Computed values

La$_2$Al$_4$Sn$_3$Si (Amm2) was studied in PBEsol, where its average bond length from Sn to its 5 closest atoms equals 2.797 Å.